Calculated properties

PdSi (Pnma, #62), MnP-type structure, axes b < a < c, in tension along [010], other stresses relaxed by RPBE (remark: not checked against measurements; in r2SCAN an instability sets in before the peak) -> engineering strain at the peak of the tensile stress–strain curve 20 %